Formula	Case	Theory	Remark	LUMO level of the upper half of the slab relative to vacuum [eV]
reconstructed clean β-Si3N4(0001) with 2 N replaced by 3 O at 5.3 sites per nm²	1.50 nm² supercell	r²SCAN+rVV10	a rebuilt layer, which a real surface needn't reach; the slab may be too thin	-2.32